Compound, Symmetry, System, Method, Remark, Result, expt.
orthorhombic LuTi2Al2Ga2, Imm2, -, WC, doubtful: it includes the strain energy of another functional's geometry, mixing energy relative to LuTi2Ga4 and LuTi2Al4 in the I4/mmm structure -2.176 meV/atom, -
orthorhombic Mg2In2IBr3Cl2, Fmmm, -, DFT (PBEsol), -, B_0 31 GPa, -
orthorhombic Cs2Na2TiTe4, C222, -, DFT-LDA, -, E_f -0.92 eV atom⁻¹, -
tetragonal CdZnGe2Bi4, I-4, (001) in-plane biaxial strain of -3%, r2SCAN meta-GGA, -, volume 32.4 Å³ per atom, -
cubic TaNbMo2, Fm-3m, -, PBEsol+DMFT, -, largest persistent d-electron local moment in the paramagnet 0.069 Bohr magnetons; largest instantaneous d-shell moment m_inst 1.742 Bohr magnetons; effective mass enhancement 1.077, -
tetragonal SrCu2O2, I4_1/amd, uniaxial [110] strain of -0.8%, mTASK, -, calculated smallest valence-to-conduction band gap at the same k-point 2.308 eV, SrCu2O2 (I41/amd): band gap = 3.2 eV (p-type)
tetragonal Al4SnAs2Se, I-42m, -, PET-MAD-S 1.6 (machine-learned potential), -, E_f -0.42 eV atom⁻¹, -
cubic CaTiZnGa, F-43m, -, HSE06 hybrid DFT, -, net magnetization 0.41 μB/atom, -